According to MACE-MPA-0 (machine-learned potential), RbKAs2F12 in P-1 (-0.8% biaxial strain in the (001) plane) has a strain energy Es of 0.118 meV atom⁻¹ and an average of the two in-plane principal stresses (tension taken as positive) of -0.181 GPa.